Calculated properties

With HSE06-D3(BJ)//r2SCAN+rVV10 with a CCSD(T) cluster correction, we obtain for the reaction O-H* + O-Al(OMe)2* → (O)2Al(OMe)* + MeOH (later ligand exchange; following O-H* + Al(OMe)3 → O-Al(OMe)2* + MeOH; the grafted Al is bonded to one O and one OH of the surface) on amorphous SiO2 with 4.1 OH per nm² (1.45 nm² cell) (remark: not checked against measurements; one patch of a glass that a learned potential made) an energy of the separated products relative to the initial state of 1.55 eV, a ΔE_rxn to the adsorbed products, prior to product desorption of -0.15 eV and an energy required to desorb the gaseous product of 1.70 eV.

With PBEsol, we obtain for the band of the symmetric C-H stretch of CH3 bonded to Si (one mode per cell) at the reacting site after the step SiH3CH3(g) → SiH3* + CH3* (at the two atoms of one dimer (bare Si and bare Ge)) on otherwise hydrogen-saturated 2×1 silicon (001) surface (lateral cell size 2.4 nm²) (remark: not checked against measurements; the product may have lower forms; rough, from few k-points) an infrared intensity per cell, sum of the two in-plane polarizations of 0.1 km/mol.

Calculations on an O atom (neighbours In at 2.17 Å (which has 6 O), In at 2.18 Å (4 O), In at 2.21 Å (6 O), In at 2.25 Å (5 O); 2.41 Å from the defect) at an O vacancy (charge 0; the missing O was bonded to 4 In; nearest metals In at 1.9 Å, In at 1.9 Å, In at 2.3 Å, In at 2.4 Å and In at 3.8 Å) in amorphous In-Zn oxide (In:Zn = 5:1) with r2SCAN (remark: not checked against measurements; a learned potential made the glass; it may ionize in a larger cell; with the core hole its sign may differ) yield an initial-state contribution to the O 1s binding energy shift from the average over O atoms in the defect-free film of 0.62 eV and an O 1s BE shift (initial state only, same atom, defective minus pristine) of 0.41 eV.

With r2SCAN on HSE06 geometries, we obtain for Hf incorporated on the Al sublattice next to Ca incorporated on the Al sublattice in alpha-aluminum oxide (charge +1, spin 1/2, about C1 symmetry, nucleus: Al with 6 O at 1.80 to 2.01 Å, 1.97 Å from the atom with the most spin) (remark: the isotropic part lacks core polarization) an isotropic hyperfine parameter a for ²⁷Al of -13.7 MHz and an axial part b of the aluminum-27 hyperfine interaction (A∥ = A_iso + 2b) of -0.54 MHz.

With optB88-vdW//rev-vdW-DF2, we obtain for Si₃H₈* + F* -> SiH₃SiH₂SiH₂* + HF* on Si/Ti-terminated Ti₅Si₃ (0001) (remark: not checked against measurements; the program warned about an electronic state; an adsorbate has partly split) a surface reaction energy ΔE, each adsorbate in its own cell of 1.73 eV.

Calculations on gaseous ZrCl3(Me-amd) (name: trichloro(N,N'-dimethylacetamidinato)zirconium) with binary-encounter-Bethe (BEB) theory on G0W0 levels//ωB97X-D3(BJ) (remark: not checked against measurements) yield an electron-impact total ionization cross section (TICS) at 70 eV of 29.9 Å², an electron-impact total ionization cross section (TICS) at 100 eV of 28.9 Å², an electron-impact total ionization cross section (TICS) at 200 eV of 22.7 Å², an electron-impact total ionization cross section (TICS) at 500 eV of 13.2 Å² and an electron-impact total ionization cross section (TICS) at 1000 eV of 7.95 Å².

With HSE06 on r2SCAN geometries, we obtain for an O atom (bonded to 1 In and 3 Zn; 2.84 Å from the defect) at interstitial H (charge -1; as a hydroxyl; nearest metals Zn at 2.5 Å, Zn at 2.6 Å, Zn at 2.6 Å, Zn at 2.7 Å and In at 2.7 Å) in amorphous In-Zn-O with In:Zn = 1:5 (remark: such values missed their lab check; a learned potential made the glass; it may ionize in a larger cell; metals trap two of the electrons, and in HSE06 such forms are almost never as stable as charge +1; includes a lasting rearrangement of the glass) an oxygen-17 quadrupolar coupling C_Q of 2.72 MHz.

Calculations on S incorporated on the O sublattice in alpha-quartz germania (net spin moment: 0 μB for charge +2, 1 μB for charge +1, metastable defect configuration for charge +1) with DD-r2SCAN (remark: it has rearranged away from the named sites; the same atoms are lower as another defect; such values missed their lab check) yield a relaxation energy in charge state +2, from the equilibrium geometry of charge state +1 of 1.89 eV, a Huang–Rhys S of the final charge state +2 after a vertical transition at the geometry of charge state +1 of 96, an effective phonon energy ħΩ in charge state +2, along the +2/+1 configuration coordinate of 17 meV, a relaxation energy in charge state +1, from the equilibrium geometry of charge state +2 of 1.93 eV, a Huang–Rhys S of the final charge state +1 after a vertical transition at the geometry of charge state +2 of 120 and an effective phonon energy ħΩ in charge state +1, along the +2/+1 configuration coordinate of 14 meV.

With optB88-vdW//rev-vdW-DF2, we obtain for the reaction Ru(tmm)(CO)3* → Ru(tmm)(CO)2* + CO* on Al-terminated RuAl(100) precovered with 5.0 C2H5 per nm² (1.61 nm² cell, tmm: trimethylenemethane) (remark: the same calculation in rev-vdW-DF2 missed its lab check on clean surfaces' barriers; DFT didn't follow the whole path) a reaction barrier measured from the adsorbed reactant of 2.08 eV and an apparent activation barrier, referenced to the gas-phase reactant of 1.56 eV.

Calculations on the reaction Hf-N + H2 → Hf-H + H-N of one molecule with one Hf-N bond in a-Hf₂Si₂O₅N₂ (one 2.05 Å bond picked for low TS energy, with 4 O and 1 N on the attacked Hf and 1 Si and 2 Hf on the leaving N, whose other bonds make 99° and 122° with the reacting bond) with r2SCAN+rVV10 (remark: a learned potential made the glass) yield a ZPE(pre-reaction complex) − ZPE(free molecule) − ZPE(empty glass) of 0.22 eV.

With RPBE on r2SCAN geometries, we obtain for dissolved Mo in palladium silicide in #189 (rich limits from the elemental reference phases or the onset of spontaneous vacancy formation, neglecting secondary compound phases) (remark: the same calculation in r2SCAN missed its lab check) an equilibrium activation energy for diffusion by the Pd vacancy mechanism, relative to its most stable site (Pd-rich limit) of 3.00 eV and an activation energy for Pd-vacancy-mediated diffusion at equilibrium under Si-rich conditions, referenced to the most stable site of 1.63 eV.

With r2SCAN, we obtain for an O atom (bonded to 4 In at 2.11 to 2.26 Å) in amorphous In-Ga-O with In:Ga = 2:1 (pristine, quenched model 6) (remark: such values missed their lab check; a learned potential made the glass) an oxygen-17 quadrupolar coupling C_Q of 1.47 MHz and a quadrupolar asymmetry parameter ηQ of 0.77.

With HSE06 ΔSCF on r2SCAN geometries, we obtain for Ge on Al's site next to Ti on Al's site in wurtzite AlN in P63mc (charge -2, atom: Ti with 4 N at 1.89 to 2.33 Å and 1 Ge at 2.40 Å, part of the defect) (remark: such values missed their lab check, which had only other elements) a Ti 2p XPS chemical shift vs. Ti on the Al site (q = +1) of -5.22 eV.

Calculations on a gain peak (mostly the O-H stretch of hydrogen-bonded OH bonded to two Hf; the higher in wavenumber of 2 such) in the infrared difference spectrum (after less before, reacting groups only, field normal to the surface, 20 cm-1 line width) of the step O-H* + O-HfCl3* → (O)2HfCl2* + HCl (earlier: HfCl4 binds at O-H and loses Cl as HCl; one surface proton had also moved) on hydroxylated monoclinic HfO2(001), with 7.6 bridging OH per nm² (1.1 nm² cell) with r2SCAN+rVV10 (remark: such values missed their lab check in r2SCAN+rVV10; the product may have lower forms) yield a harmonic vibrational frequency of 3356 cm-1.

With r2SCAN+rVV10, we obtain for the Mo(110)/wz-Al₀.₆₇Sc₀.₃₃N(0001)/Mo(110) heterostructure under short-circuit conditions (8 cation planes thick, ordered alloy with zigzag chains of the rarer cation, bcc Mo strained to fit the film, abrupt single-domain model, with Ta in place of the metal of the electrode's first plane at its top interface, polarized toward the top interface, at the interface that the polarization points away from) (remark: not checked against measurements) a d(outermost film cations–first electrode plane) of 2.55 angstrom, an intralayer buckling of the electrode's 1st layer of 0.29 angstrom, an areal Bader charge density of the nearer half of the electrode of 3.35 e/nm², a ⟨q_Bader⟩ of the film's outermost N atoms of -2.01 e and a height of the film's outermost N atom relative to its last cation plane of 0.85 angstrom.

Calculations on the H-transfer step from adsorbed CHCCCHCHO to the Rh(100) surface, CHCCCHCHO* → CHCCCHCO* + H* with rev-vdW-DF2 yield a dTS(C-H), breaking bond of 1.39 angstrom, a modulus of the imaginary harmonic frequency of the transition structure on a rigid slab of 441 cm-1, a q_Bader(ads) at the TS of -0.86 e and a zero-point vibrational energy correction to the forward reaction barrier of -0.16 eV.

Calculations on the metathesis reaction HfCl₄ + BBr₃ → HfBrCl₃ + BBr₂Cl in the gas phase with PW6B95-D3(BJ)//ωB97X-D3(BJ) (remark: not checked against measurements) yield a ΔH_rxn at 298 K of -10.2 kJ/mol.

With transition-state theory with Eckart tunneling on r2SCAN-D4//ωB97X-D3(BJ), we obtain for the gas-phase proton-transfer reaction SiI₃CH₃ + HI → SiI₄ + CH₄ (remark: the same calculation in ωB97M-V missed its lab check on rates) a log₁₀[k∞(100 °C)/(cm³ molec⁻¹ s⁻¹)] of -42.4, a log₁₀[k∞(200 °C)/(cm³ molec⁻¹ s⁻¹)] of -36.3, a log₁₀[k∞(300 °C)/(cm³ molec⁻¹ s⁻¹)] of -32.4 and a log₁₀[k∞(400 °C)/(cm³ molec⁻¹ s⁻¹)] of -29.6.

Calculations on diffusion of carbon in bulk ruthenium with r2SCAN+rVV10 (remark: the same calculation in r2SCAN missed its lab check) yield a hopping barrier of interstitial C of 1.49 eV.

With RPBE on rescaled r2SCAN geometries, we obtain for B trapped at a vacancy of V in vanadium disilicide in #180 (B coordination: 4 Si + 3 V, vacancy E_f included, B ref.: B₂H₆ with H₂ evolved, V ref.: pure element) (remark: not checked against measurements) a solution energy E_sol excluding zero-point energy of 4.05 eV and an energy of solution corrected for zero-point vibrations using r2SCAN frequencies of 3.75 eV.

With HSE06 on r2SCAN geometries, we obtain for an O atom (bonded to 3 In and 1 Ga at 1.87 to 2.28 Å) in amorphous In-Ga oxide (In:Ga = 1:2) (defect-free, quenched sample 5) (remark: such values missed their lab check; a learned potential made the glass) an oxygen-17 quadrupolar coupling C_Q of 2.79 MHz.

With HSE06, we obtain for V_Si near the polar-face nitrided SiO₂–4H-SiC interface (3.2 Å into the 4H-SiC from interface 1, the Si face, (0001), of 4H-SiC against nitrided SiO2, at a site bonded to 4 C) (remark: one site in one model; the defect moves or rebonds away from this site; its rebonding leaves an atom further out short of a bond) a net spin magnetic moment in charge state +1 of 1 Bohr magnetons, a closest C–C distance across the vacancy at charge +1 of 1.57 angstrom and a maximum Hirshfeld spin moment on a single atom (C), charge state +1 of 0.49 Bohr magnetons.

With DD-RSH-CAM, we obtain for vanadium incorporated on the Al sublattice in ordered In₀.₅Al₀.₅P in #115 (remark: this method missed its lab check on levels) a zero-phonon line energy E_ZPL for capture of a hole by the defect with charge -1 of 1.45 eV, a reorganization energy for hole capture by the q = -1 defect of 0.28 eV, an average phonon energy ⟨ħω⟩ for hole trapping at a defect of charge -1 of 33 meV, a S (Huang–Rhys, lower bound) for h⁺ capture at q = -1 of 8.3, a classical activation barrier to radiationless hole capture at a centre of charge -1 of 1.25 eV and a peak photon energy emitted if hole capture by the -1 charge state is radiative of 1.18 eV.

Calculations on interstitial Fe at the 90° Shockley partial in germanium in #227 (Burgers vector 1/6⟨112⟩, line along ⟨110⟩, glide plane (111), core structure: glide set, with the double-period reconstruction, one defect per 16.1 Å of line) with r2SCAN (remark: not checked against measurements) yield a Fermi level above the bulk VBM at which the defect in the bulk changes between charge states +1 and 0 of 0.33 eV.